r2SCAN meta-GGA run on AgAu₂Mg₃ (space group P4/mmm), cell parameters taken from Mg₃Ir₂Ag finished: ρλ figure of merit for c-axis transport = 10.54 10⁻¹⁶ Ω m²
r2SCAN meta-GGA run on HfGaAl2 (space group P4/mmm) finished: ρλ figure of merit for c-axis transport = 8.911 10⁻¹⁶ Ω m²
r2SCAN meta-GGA run on GaIr₂Sr₂Si (space group P4mm) finished: ρλ figure of merit for c-axis transport = 21.17 10⁻¹⁶ Ω m²
r2SCAN meta-GGA run on InPtCu₂ (space group I4/mmm) finished: ρλ figure of merit for c-axis transport = 7.405 10⁻¹⁶ Ω m²
DFT (PBEsol) run on MgGa₂ZnBa (space group I-4m2), cell parameters taken from BaZnGa₂Al finished: ρλ figure of merit for c-axis transport = 13.81 10⁻¹⁶ Ω m²
r2SCAN meta-GGA run on Zn₄HfY (space group P4/mmm) finished: ρλ figure of merit for c-axis transport = 14.46 10⁻¹⁶ Ω m²
DFT (PBEsol) run on AlCu₅ (space group P-62m) finished: ρλ figure of merit for c-axis transport = 6.821 10⁻¹⁶ Ω m²
r2SCAN meta-GGA run on Y₂S (space group P4/nmm) finished: ρλ figure of merit for c-axis transport = 26.04 10⁻¹⁶ Ω m²
r2SCAN meta-GGA run on Sn₂AuPd (space group P-3m1) finished: ρλ figure of merit for c-axis transport = 12.87 10⁻¹⁶ Ω m²
r2SCAN meta-GGA run on Hf2PdH2 (space group I4/mmm) finished: ρλ figure of merit for c-axis transport = 9.103 10⁻¹⁶ Ω m²
r2SCAN meta-GGA run on In₂ZnTi (space group P4/mmm), cell parameters taken from ScZnIn₂ finished: ρλ figure of merit for c-axis transport = 18.77 10⁻¹⁶ Ω m²
DFT (PBEsol) run on Cu₂AgPd₃ (space group P4/mmm) finished: ρλ figure of merit for c-axis transport = 15.86 10⁻¹⁶ Ω m², ν_VRH = 0.389, longitudinal sound velocity v_l (polycrystalline) = 4.530 km/s, polycrystalline transverse sound velocity = 1.932 km/s, θ_D from elastic constants = 270.6 K
optPBE-vdW run on Ni₂Y₂Te (space group P-6m2) finished: ρλ figure of merit for c-axis transport = 25.22 10⁻¹⁶ Ω m²
r2SCAN meta-GGA run on AlCuV (space group I4mm), cell parameters taken from TaCuAl finished: ρλ figure of merit for c-axis transport = 56.29 10⁻¹⁶ Ω m²
r2SCAN meta-GGA run on CuIrNb₂ (space group P4/mmm) finished: ρλ figure of merit for c-axis transport = 10.13 10⁻¹⁶ Ω m²
r2SCAN meta-GGA run on Sn₂Au₂InCu (space group R3m), cell parameters taken from AgInAu₂Sn₂ finished: ρλ figure of merit for c-axis transport = 14.06 10⁻¹⁶ Ω m²
r2SCAN meta-GGA run on Ru₂MgGe₂ (space group I4/mmm) finished: ρλ figure of merit for c-axis transport = 79.22 10⁻¹⁶ Ω m²
r2SCAN meta-GGA run on Zn₂WTi₃ (space group P4/mmm) finished: ρλ figure of merit for c-axis transport = 36.93 10⁻¹⁶ Ω m²
r2SCAN meta-GGA run on Ca2AuB (space group R3m), on the lattice of Ca2IrB (remark: doubtful: two programs disagree under PBEsol) finished: ρλ figure of merit for c-axis transport = 68.55 10⁻¹⁶ Ω m²
DFT (PBEsol) run on Ru5Rh (space group P-62m) finished: ρλ figure of merit for c-axis transport = 5.072 10⁻¹⁶ Ω m²
r2SCAN meta-GGA run on Si₂CGe (space group P-4m2), under 5 GPa finished: ρλ figure of merit for c-axis transport = 69.28 10⁻¹⁶ Ω m²
r2SCAN meta-GGA run on Sc₂YS₃ (space group P-3m1) finished: ρλ figure of merit for c-axis transport = 9.541 10⁻¹⁶ Ω m²
r2SCAN meta-GGA run on Sc2N (space group R-3m) finished: ρλ figure of merit for c-axis transport = 43.53 10⁻¹⁶ Ω m², energy per atom referenced to the P63mc structure = 4.61 meV/atom
DFT (PBEsol) run on Ga₂TeSe (space group R-3m) finished: ρλ figure of merit for c-axis transport = 10.46 10⁻¹⁶ Ω m², ν_VRH = 0.336, longitudinal sound velocity v_l (polycrystalline) = 3.781 km/s, polycrystalline transverse sound velocity = 1.881 km/s, θ_D from elastic constants = 223.6 K